4H-SiC (space group #186), Na_Si center, polytype 4H, cubic (k) Si site, charge state -3, N_def = 1E20 cm^-3, direction-averaged, carrier scattering of phonons omitted / HSE06 (partly with r2SCAN force constants) + T-matrix and Boltzmann transport (remark: the same calculation in r2SCAN missed its lab check on dopants that give free carriers; the defect's scattering is probably a little low; from a small supercell, whose images affect the defect strongly) / lattice thermal conductivity at room temperature with defect scattering from force-constant changes only: 225 W m-1 K-1